{"compound": "Li2In2SiSe6", "space_group": "Cc", "measured": "density 4.489 g/cm³ (monoclinic, from X-ray cell)", "method": "r²SCAN+rVV10", "mass per unit volume [g/cm³]": 4.47, "formation energy with respect to competing phases [meV/atom]": -10, "atomisation energy per atom [eV atom⁻¹]": 3.58}
{"compound": "Fe3Pd8", "space_group": "#139", "method": "r²SCAN", "ΔE_f [eV atom⁻¹]": -0.14}
{"compound": "Sc4Te4Se", "space_group": "#87", "method": "r²SCAN", "mean atomic volume [Å3/atom]": 26.6}
{"compound": "Heusler Cu2TiAl", "system": "(110) surface", "method": "the study of adsorption in HSE06 (starting from r²SCAN's structures)", "H adsorption energy (HSE06) [eV]": -0.84}
{"compound": "Pd6Ag3Sb", "space_group": "#12", "method": "r²SCAN", "ΔE_f [eV atom⁻¹]": -0.21}
{"compound": "Tb7CoI12", "space_group": "#148", "method": "HSE06", "remark": "4f levels left out", "theoretical band gap [eV]": 0.62}
{"compound": "TlY7Ta24N48", "space_group": "#8", "method": "r²SCANh", "mean atomic volume [Å3/atom]": 11.3}
{"compound": "Sr4CoNbO8", "space_group": "#65", "method": "r²SCAN (on a learned potential's structures, which DFT didn't relax again where its forces were small, with any size correction from that potential's own relaxations)", "oxygen vacancy migration energy for three-dimensional diffusion [eV]": 1.51}
{"compound": "MoRhP", "space_group": "#62", "system": "(210) surface", "method": "r²SCAN", "remark": "on (210), next to Mo and P", "N2 dissociation barrier relative to the adsorbed molecule at the r2SCAN level [eV]": 2.00, "energy barrier for dissociating gaseous N2 on the surface (r²SCAN) [eV]": 1.13, "r2SCAN energy of N2 fragments coadsorbed on neighboring sites [eV]": -0.53, "N2 dissociation TS energy (r2SCAN) [eV]": 1.130}
{"compound": "cubic Laves phase LaRu2", "method": "PBEsol", "mass per unit volume [g/cm³]": 10.32, "formation energy with respect to competing phases [meV/atom]": 52, "DOS at E_F [per eV per atom]": 1.27}
{"compound": "Hf12ZrN7", "space_group": "R-3", "method": "PBEsol", "mean atomic volume [Å3/atom]": 14.8}
{"compound": "Rb2Ca(CO3)2", "space_group": "#166", "method": "r²SCAN", "G [GPa]": 22, "tensile modulus [GPa]": 56}